First-principles data

Formula	Symmetry	Case	Method	Result	experiment
Ba2BiInSe5	Cmc2_1, No. 36	manganese dopant on an indium site, growth conditions most conducive to defect formation	r2SCAN+rVV10 with HSE06 band edges	E_f(q = +2, E_F = E_VBM) 0.45 eV; E_f(q = +1, E_F = E_VBM) 0.32 eV; E_f(q = 0, E_F = E_VBM) 0.48 eV; E_f(q = -1, E_F = E_VBM) 0.94 eV	-
Cd2ZnO3	Imm2	-	r²SCAN	single-axis rms displacement u_rms (Cd, 0 K) 0.043 angstrom; single-axis rms displacement u_rms (Zn, 0 K) 0.045 angstrom; single-axis rms displacement u_rms (O, 0 K) 0.058 angstrom	-
YScMgCo	P4mm, No. 99	-	r2SCAN + spin-orbit coupling	orbital moment of Y for c-axis magnetisation -0.005 μB; Y orbital moment for magnetization along the a axis -0.005 μB	-
CaMn2O4	P-1, No. 2	-	r²SCAN	Néel temperature 103 K; T_MF 284 K; T_CW -339 K; bandwidth of spin-wave excitations 38 meV; spin-wave velocity v_sw (maximum) 14 km/s; minimum spin-wave velocity 2.0 km/s	CaMn2O4 (orthorhombic, Pbcm): Néel temperature = 225 K